Computed values

rhombohedral Ba2 Ni1 Pt1 [R3m] by r²SCAN => electronic DOS in a window of about ±0.2 eV centered on the Fermi energy 0.587 states/eV per atom, mean Fermi speed 2.920 10⁵ m/s, spin polarization near E_F -20.67 %, highest spin moment of any atom 0.359 μB
monoclinic Hf2 Se10 V2 Zr1 [C2/m], 2D sheet, number of layers: 1 by BEEF-vdW => electronic DOS in a window of about ±0.2 eV centered on the Fermi energy 0.471 states/eV per atom, spin polarization near E_F 79.81 %, highest spin moment of any atom 1.283 μB